Computed values

V6WRu5 intermetallic in Cmmm, no. 65 by DFT-r2SCAN → magnetic moment per atom 0.2 Bohr magnetons per atom
Zr4FeNiAs2 in Pm by DFT-r2SCAN → magnetic moment per atom 0.0 Bohr magnetons per atom
barium nickel protactinium sulfide (BaNiPaS3) in Cmcm, no. 63 by DFT-r2SCAN → magnetic moment per atom 0.0 Bohr magnetons per atom
Cu6LuO8I in Fm-3m, no. 225 by DFT-r2SCAN → magnetic moment per atom 0.2 Bohr magnetons per atom
europium osmium phosphide (EuOs2P2) in I4/mmm, no. 139 by DFT-r2SCAN → magnetic moment per atom 1.4 Bohr magnetons per atom
Mg14NbZn in Amm2 by DFT-r2SCAN → magnetic moment per atom 0.0 Bohr magnetons per atom
francium silver copper fluoride (Fr2AgCuF6) in I4/mmm, no. 139 by DFT-r2SCAN → magnetic moment per atom 0.0 Bohr magnetons per atom
Ni2RhPd intermetallic in I4/mmm, no. 139 by DFT-r2SCAN → magnetic moment per atom 0.8 Bohr magnetons per atom
calcium silver copper fluoride (CaAg2CuF6) in P21/c, no. 14 by r2SCAN+U → magnetic moment per atom 0.1 Bohr magnetons per atom
ZrNi4In intermetallic in F-43m, no. 216 by DFT-r2SCAN → magnetic moment per atom 0.0 Bohr magnetons per atom
CoCaSi4O10 in Ccce, no. 68 by r2SCAN+U → magnetic moment per atom 0.2 Bohr magnetons per atom
yttrium iron aluminum carbide (Y2Fe2Al2C) in C2/m, no. 12 by DFT-r2SCAN → magnetic moment per atom 0.0 Bohr magnetons per atom
AgCuFeO4 in C2/m by r2SCAN+U → magnetic moment per atom 0.0 Bohr magnetons per atom
MnFe5Ni6 intermetallic in Cmmm, no. 65 by DFT-r2SCAN → magnetic moment per atom 1.8 Bohr magnetons per atom
hafnium vanadium selenide (Hf3VSe8) in R-3m, no. 166 by r2SCAN+rVV10 → magnetic moment per atom 0.1 Bohr magnetons per atom
strontium ruthenium oxide (Sr11Ru4O24) in I41/a, no. 88 by DFT-r2SCAN → magnetic moment per atom 0.0 Bohr magnetons per atom
thorium americium arsenide (Th2AmAs3) in Immm, no. 71 by r2SCAN+rVV10 → magnetic moment per atom 0.0 Bohr magnetons per atom
GaCr2Se4 in Fd-3m by DFT-r2SCAN → magnetic moment per atom 1.0 Bohr magnetons per atom
BaNiIr2 intermetallic in R3m, no. 160 by DFT-r2SCAN → magnetic moment per atom 0.0 Bohr magnetons per atom
francium mercury fluoride (Fr2Hg2F7) in C2/m, no. 12 by DFT-r2SCAN → magnetic moment per atom 0.0 Bohr magnetons per atom
mercury manganese oxide (Hg2Mn3O8) in C2/m, no. 12 by r2SCAN+U → magnetic moment per atom 0.0 Bohr magnetons per atom
PuCsBr2Cl6 in P-1, no. 2 by r2SCAN+rVV10 → magnetic moment per atom 0.3 Bohr magnetons per atom
Gd6BCl12 in R-3, no. 148 by r2SCAN+rVV10 → magnetic moment per atom 2.3 Bohr magnetons per atom
hafnium cobalt silicide (Hf4Co7Si6) in Im-3m, no. 229 by DFT-r2SCAN → magnetic moment per atom 0.0 Bohr magnetons per atom